Simulation summary

We ran PBEsol on HSE06 geometries on Os on Si's site in β-Si3N4 in P63/m (charge +2, spin 1, about Cs symmetry, nucleus: Si with 4 N at 1.71 to 1.79 Å, 3.1 Å from the atom with the most spin, mean of 2 alike) (remark: the ground state is unsure; the isotropic part lacks core polarization) and found that its A<sub>iso</sub>(²⁹Si) is -8.13 MHz and its ²⁹Si dipolar hyperfine coupling T (A∥ = a<sub>iso</sub> + 2T) is -0.97 MHz.
When a perovskite SrZrO<sub>3</sub> supercell of 8 formula units with 1 Zr replaced by Y and another 1 by Nb (lowest-energy arrangement found, stress-free relaxation, SG P-1, pseudocubic axes chosen so a ≤ b ≤ c, single domain at 0 K with strain fixed) is calculated with DFT-PBEsol (remark: not checked against measurements), the large-signal ε<sub>r</sub> (E ∥ a, ±1 MV/cm) is 63.4, the change in a-axis polarization from 0 to 1 MV/cm is 5.53 μC/cm² and the energy storage density (ESD) for a field of 1 MV/cm parallel to a is 2.58 J/cm³.
We ran optB88-vdW on rev-vdW-DF2 geometries on an ordered monolayer of the phosphonic acid C7H9O3P (R-PO(OH)2 → RPO3H* + ½ H2, R = benzyl) on unmodified cobalt (0001) (coverage 3.81 molecules nm⁻², 2 per surface cell) (remark: this kind of calculation missed its lab check; such changes were mostly too negative; noisy by about 0.05 eV) and found that its work-function modification Δϕ due to the coating is -1.78 eV.
When the aqueous equilibrium [Cu(H2O)6]²⁺ + C6H18N4 ⇌ [Cu(C6H18N4)(H2O)]²⁺ + 5 H2O (ligand, in any protonation state: triethylenetetramine) is calculated with LC-ωPBE-D3(BJ)/SMD//B3LYP-D4 with no outer waters (remark: the same calculation in ωB97M-V/SMD missed its lab check; the method's mean absolute error on like measurements is 10.4 log units), the log10 of the complex formation constant at 25 °C is 45.2.
We ran PBEsol on rescaled r2SCAN geometries on a self-supporting film (orientation (100), thickness 0.69 nm) of NbAs (niobium arsenide) in I4<sub>1</sub>md (4 atomic layers thick, top surface covered by an ordered chlorine overlayer at 2.4 atoms nm⁻², T = 300 K, current ∥ [001]) (remark: not checked against measurements; a slightly lower magnetic state may exist) and found that its ballistic conductance per unit width at E − E<sub>F</sub> = -0.2 eV is 0.872 G₀/nm, its ballistic conductance per unit width at E − E<sub>F</sub> = -0.1 eV is 1.35 G₀/nm, its ballistic conductance per unit width at E − E<sub>F</sub> = +0.1 eV is 1.77 G₀/nm and its ballistic conductance per unit width at E − E<sub>F</sub> = +0.2 eV is 1.65 G₀/nm.
When the protolytic elimination of HCl from ScCl<sub>3</sub> + CH<sub>3</sub>SH to form Sc(CH<sub>3</sub>S)Cl<sub>2</sub> in the gas phase is calculated with PBE0-D3(BJ)//ωB97X-D3(BJ) (remark: the same calculation in ωB97M-V missed its lab check on transition metals' reaction enthalpies), the Δ<sub>r</sub>H(298 K) is 69.0 kJ/mol.
We ran BEEF-vdW on rev-vdW-DF2 geometries on an ordered monolayer of the carboxylic acid C3H6O2 (R-COOH → RCOO* + ½ H2, R = ethyl) on unmodified rhodium (111) (remark: this kind of calculation missed its lab check) and found that its surface density that minimises the energy per adsorbed molecule (4.02, 4.6 and 5.36 compared) is 4.02 molecules/nm².
When a surface Ti atom (bonded to 8 Si, and to F of the adsorbate; 0.2 Å above the adsorbate-free surface's top heavy atom) beside reacted CF (split into C (on Si and Ti) and F (on Ti)) on bare C54-TiSi2(001) (coverage 0.64 per nm²) is calculated with RPBE ΔSCF on r2SCAN+rVV10 geometries (remark: its lab check passed, but had no case like this; the thin slab distorts; the surface is metastable, as it has a lower form; other products may be lower), the Ti 2p3/2 binding energy shift relative to the substrate peak is 1.06 eV.
When the reaction Al(Me-amd)(C2H5)2* → Al(Me-amd)(C2H5)* + C2H5* on Al/Cu-terminated η2-CuAl(001) (axes b < c < a) (Me-amd: N,N'-dimethylacetamidinate) is calculated with rev-vdW-DF2 (remark: this method missed its lab check; no saddle was found on the path), the energy barrier of the proposed pathway from the adsorbed reactant is 0.29 eV and the highest energy on the proposed pathway, relative to the vapor-phase reactant is -1.59 eV.
When Ga diffusion by exchange with a vacancy in VN (vanadium nitride) in P-6m2 (replacing vanadium, with a vanadium-site vacancy as its partner) is calculated with PBEsol on r2SCAN geometries (remark: not checked against measurements; a structure wasn't relaxed in its final electronic state; activation energies built on it missed their lab check), the migration barrier within the (001) plane is 2.75 eV, the upper bound on the migration barrier for three-dimensional diffusion is 3.12 eV and the highest transition-state energy among the impurity hops, referenced to the ground-state impurity–vacancy complex is 1.01 eV.
When a Si atom (in a molecule with no bond to the surface; bonded to 2 H and 2 N) of intact adsorbed SiH2(NHtBu)2 on surface-hydroxylated (0001) α-Al<sub>2</sub>O<sub>3</sub> (areal density of bridging OH = 15.3 nm⁻²) (adsorbate coverage of 0.73 per nm²) is calculated with r2SCAN on r2SCAN+rVV10 geometries, the ground-state partial charge on Si from Bader analysis is 2.87 e, the Q<sub>Bader</sub> of Si (final state, incl. core-hole charge) is 2.45 e and the screening electrons gained by the adsorbate with the core hole (Bader count, which overstates charge transfer) is 0.08.
When intermetallic Ni<sub>3</sub>Sn<sub>4</sub> in C2/m (Ni<sub>3</sub>Sn<sub>4</sub> structure type (b < c < a, β = 105°), uniaxial-stress tensile loading along [100]) is calculated with DFT-PBEsol (remark: not checked against measurements), the ε<sub>eng</sub> at peak tensile stress is 12 %.
When C trapped at a vacancy of Ta in Ta4N5 in I4/m (C next to 1 N, host N displaced off the lattice sites) is calculated with PBEsol on rescaled r2SCAN geometries (remark: not checked against measurements; a site further from the vacancy may bind it more), the interstitial C–vacancy binding energy without zero-point correction (positive = attractive) is 0.38 eV and the trapping energy of interstitial carbon at the vacancy (positive if trapping is favourable, including r2SCAN zero-point energy) is 0.36 eV.
When a Ga atom (bonded to 5 O; 3.98 Å from the defect) at an O vacancy holding one H (charge +1; as H on metal; the missing O was bonded to 3 In and 1 Ga; nearest metals In at 2.1 Å, In at 2.1 Å, Ga at 2.4 Å, In at 2.6 Å and In at 3.6 Å) in indium gallium oxide (amorphous, 3 In per 1 Ga) is calculated with DFT (r2SCAN) (remark: not checked against measurements; a learned potential made the glass; without the cell's charged background, about 0.2 eV higher per unit of positive charge; with the core hole its sign may differ), the initial-state Ga 1s core-level binding energy shift relative to the Ga average in the defect-free film is -0.01 eV and the Ga 1s BE shift (initial state only, same atom, defective minus pristine) is -0.04 eV.
We ran hybrid DFT (HSE06) on the complex formed by substitutional Na on the Ca site and substitutional Na on the Ca site in fluorite CaF<sub>2</sub> (energetically preferred configuration in each charge state) (remark: the spin is unsure; the supercell may bias an open shell's anisotropy; not checked against measurements) and found that its (dE_f/dε_∥)_min over orientations, (001) biaxial strain, tension positive, q = 0 is -109 meV/%, its (dE_f/dε_∥)_max over orientations, (001) biaxial strain, tension positive, q = 0 is -9 meV/%, its dE_f/dε for uniaxial stress ∥ [110] (ε > 0 in tension, q = 0, min. over orientations) is -41 meV/% and its maximum ∂E<sub>form</sub>/∂ε over orientations, uniaxial tension along [110] with lateral relaxation, charge state 0 is -2 meV/%.
When the ligand transfer F* + HBr → Br* + HF, which hands Br to a top Sn atom (originally bonded to 5 O and 1 F) on fluorinated rutile SnO<sub>2</sub>(110) slab with 9.3 surface F per nm² (cell area 1.29 nm²) is calculated with RPBE//r2SCAN+rVV10 (remark: not checked against measurements; sensitive to the slab's thickness), the adsorption energy before reaction (negative if bound) is 0.01 eV, the energy of the separated products relative to the separated reactants is -0.19 eV, the reaction energy with products still adsorbed, relative to the separated reactants is -0.15 eV and the ΔE<sub>des</sub> of the gaseous product is -0.04 eV.